[HSE] FeAl(BO₃)₂ (space group R3̄): calculated band gap = 3.80 eV